free-standing (101) slab of polar orthorhombic (Pca21) HfO₂ with 7 cation layers, c as the polar axis, unpassivated; r²SCAN+rVV10 (remark: not checked against measurements); ΔE_bulk of the parent phase relative to the m-phase (P21/c) 44.8 meV per cation